r2SCAN predicts that HfFeP [P-62m] has an occupation n_5d per Hf atom of 3.4, an EF-referenced center of mass of the occupied Hf 5d partial DOS of -3.65 eV, an occupation n_3d per Fe atom of 6.9, an EF-referenced center of mass of the occupied Fe 3d partial DOS of -2.48 eV, an occupation n_3p per P atom of 3.7 and an EF-referenced center of mass of the occupied P 3p partial DOS of -5.38 eV. r2SCAN predicts that CaCoZn3 [Cmcm] has an occupation n_3d per Co atom of 8.0, an EF-referenced center of mass of the occupied Co 3d partial DOS of -2.18 eV, an occupation n_3d per Zn atom of 10 and an EF-referenced center of mass of the occupied Zn 3d partial DOS of -7.47 eV. r2SCAN predicts that Ga2V4CN [P-3m1, No. 164] has an occupation n_2p per C atom of 3.2, an EF-referenced center of mass of the occupied C 2p partial DOS of -4.71 eV, an occupation n_2p per N atom of 4.1 and an EF-referenced center of mass of the occupied N 2p partial DOS of -6.68 eV. r2SCAN predicts that Sr2PtCu3Sn4 [P-4m2] has an occupation n_5p per Sn atom of 3.2 and an EF-referenced center of mass of the occupied Sn 5p partial DOS of -2.82 eV. r2SCAN predicts that Ta6TiCs2O18 [P-3m1, No. 164] has an occupation n_2p per O atom of 4.9 and an oxygen 2p band centre (filled states only, valence band top at zero) of -2.20 eV. r2SCAN predicts that Ga6Pt3Y [P21/m, No. 11] has an occupation n_4p per Ga atom of 2.1 and an EF-referenced center of mass of the occupied Ga 4p partial DOS of -3.96 eV. r2SCAN gives WTl4O5 [I4/m, No. 87] an occupation n_2p per O atom of 4.9 and an oxygen 2p band centre (filled states only, valence band top at zero) of -2.99 eV. r2SCAN predicts that ScCaAs [P4/nmm, No. 129] has an occupation n_3d per Sc atom of 2.0, an EF-referenced center of mass of the occupied Sc 3d partial DOS of -1.21 eV, an occupation n_4s per As atom of 1.7, an EF-referenced center of mass of the occupied As 4s partial DOS of -11.01 eV, an occupation n_4p per As atom of 4.5 and an EF-referenced center of mass of the occupied As 4p partial DOS of -3.01 eV. r2SCAN gives AlFeMnHf [F-43m, No. 216] an occupation n_3p per Al atom of 2.6 and an EF-referenced center of mass of the occupied Al 3p partial DOS of -3.06 eV. r2SCAN predicts that CuGd [Pm-3m, No. 221] has an occupation n_5d per Gd atom of 2.3, an EF-referenced center of mass of the occupied Gd 5d partial DOS of -2.02 eV, an occupation n_4f per Gd atom of 7.0, an EF-referenced center of mass of the occupied Gd 4f partial DOS of -5.46 eV, an occupation n_3d per Cu atom of 9.7 and an EF-referenced center of mass of the occupied Cu 3d partial DOS of -3.10 eV. r2SCAN gives Ga2InMg2 [P4/mbm, No. 127] an occupation n_4p per Ga atom of 2.7 and an EF-referenced center of mass of the occupied Ga 4p partial DOS of -3.20 eV. r2SCAN+rVV10 gives C5H10Cl4N3O2P3 [P-1] an occupation n_2p per O atom of 4.8, an oxygen 2p band centre (filled states only, valence band top at zero) of -3.84 eV, an occupation n_2p per N atom of 4.4, a nitrogen 2p band centre (filled states only, valence band top at zero) of -2.57 eV, an occupation n_3p per Cl atom of 5.2 and a chlorine 3p band centre (filled states only, valence band top at zero) of -2.60 eV. r2SCAN+rVV10 gives Bi2AgRb5 [P63/mmc, No. 194] an occupation n_4p per Rb atom of 6.0, a rubidium 4p band centre (filled states only, valence band top at zero) of -12.37 eV, an occupation n_4d per Ag atom of 9.9, a silver 4d band centre (filled states only, valence band top at zero) of -4.06 eV, an occupation n_6s per Bi atom of 1.8 and a bismuth 6s band centre (filled states only, valence band top at zero) of -9.49 eV. r2SCAN gives Zr4SbN2S [P-6m2, No. 187] an occupation n_2p per N atom of 4.1, an EF-referenced center of mass of the occupied N 2p partial DOS of -5.35 eV, an occupation n_3p per S atom of 4.6 and an EF-referenced center of mass of the occupied S 3p partial DOS of -5.51 eV. r2SCAN gives ThNiSi [I41md] an occupation n_6d per Th atom of 2.9, an EF-referenced center of mass of the occupied Th 6d partial DOS of -2.51 eV, an occupation n_5f per Th atom of 0.5, an EF-referenced center of mass of the occupied Th 5f partial DOS of -1.65 eV, an occupation n_3d per Ni atom of 8.8 and an EF-referenced center of mass of the occupied Ni 3d partial DOS of -2.12 eV. r2SCAN+rVV10 predicts that AgMn2InTe4 [I-42m] has an occupation n_4d per Ag atom of 9.9, a silver 4d band centre (filled states only, valence band top at zero) of -3.43 eV, an occupation n_3d per Mn atom of 5.4, a manganese 3d band centre (filled states only, valence band top at zero) of -2.85 eV, an occupation n_5s per In atom of 1.1 and an indium 5s band centre (filled states only, valence band top at zero) of -5.97 eV. r2SCAN+rVV10 gives C14H10IN3O2 [P-1, No. 2] an occupation n_2p per C atom of 2.8, a carbon 2p band centre (filled states only, valence band top at zero) of -4.80 eV, an occupation n_1s per H atom of 0.7, a hydrogen 1s band centre (filled states only, valence band top at zero) of -5.84 eV, an occupation n_2p per O atom of 4.3 and an oxygen 2p band centre (filled states only, valence band top at zero) of -3.73 eV. r2SCAN+rVV10 predicts that C22H16N2 [P-1, No. 2] has an occupation n_2p per C atom of 2.9, a carbon 2p band centre (filled states only, valence band top at zero) of -4.59 eV, an occupation n_1s per H atom of 0.7, a hydrogen 1s band centre (filled states only, valence band top at zero) of -6.06 eV, an occupation n_2p per N atom of 3.6 and a nitrogen 2p band centre (filled states only, valence band top at zero) of -3.50 eV. r2SCAN+rVV10 gives TlKTeSe4 [Cm, No. 8] an occupation n_3p per K atom of 6.0, a potassium 3p band centre (filled states only, valence band top at zero) of -13.69 eV, an occupation n_6s per Tl atom of 1.9, a thallium 6s band centre (filled states only, valence band top at zero) of -4.67 eV, an occupation n_6p per Tl atom of 1.0 and an occupation n_5s per Te atom of 1.9. r2SCAN+rVV10 predicts that VRb2CsSe4 [I-42m, No. 121] has an occupation n_5p per Cs atom of 6.0, a cesium 5p band centre (filled states only, valence band top at zero) of -7.95 eV, an occupation n_4p per Rb atom of 6.0, a rubidium 4p band centre (filled states only, valence band top at zero) of -10.54 eV, an occupation n_3d per V atom of 3.7 and a vanadium 3d band centre (filled states only, valence band top at zero) of -1.82 eV. r2SCAN+U predicts that VRbOF3 [Pbam, No. 55] has an occupation n_2p per F atom of 5.7 and a fluorine 2p band centre (filled states only, valence band top at zero) of -4.46 eV. r2SCAN gives FeNbGe [Amm2, No. 38] an occupation n_4p per Ge atom of 3.1 and an EF-referenced center of mass of the occupied Ge 4p partial DOS of -4.12 eV. r2SCAN+U gives CoMn2(PO4)3 [P-1] an occupation n_3d per Co atom of 7.1, a cobalt 3d band centre (filled states only, valence band top at zero) of -3.17 eV, an occupation n_3d per Mn atom of 4.8, a manganese 3d band centre (filled states only, valence band top at zero) of -4.47 eV, an occupation n_3p per P atom of 1.0 and a phosphorus 3p band centre (filled states only, valence band top at zero) of -6.06 eV. r2SCAN gives Y3In2Ga3O12 [Ia-3d] an occupation n_4s per Ga atom of 0.5, a gallium 4s band centre (filled states only, valence band top at zero) of -5.13 eV, an occupation n_4p per Ga atom of 0.8, a gallium 4p band centre (filled states only, valence band top at zero) of -3.03 eV, an occupation n_2p per O atom of 5.0 and an oxygen 2p band centre (filled states only, valence band top at zero) of -1.92 eV.